Computed values

L10 TiGa [P4/mmm] / DFT (r2SCAN) / work of adhesion to Cu(001) by r2SCAN: 2.51 J/m² / energy of the interface with Cu(001) by r2SCAN: 0.82 J/m² / wetting ratio with Cu(001) by r2SCAN: 0.72
ZrAuGa [P-6m2] / DFT (r2SCAN) / work of adhesion to Cu(001) by r2SCAN: 2.91 J/m² / energy of the interface with Cu(001) by r2SCAN: 0.64 J/m² / wetting ratio with Cu(001) by r2SCAN: 0.833
Sc2MoAl3 [R-3m] / DFT (r2SCAN) / work of adhesion to Cu(001) by r2SCAN: 2.96 J/m²
Zr2Ga3 [Fdd2] / DFT (r2SCAN) / work of adhesion to Cu(001) by r2SCAN: 2.21 J/m² / energy of the interface with Cu(001) by r2SCAN: 1.17 J/m² / wetting ratio with Cu(001) by r2SCAN: 0.634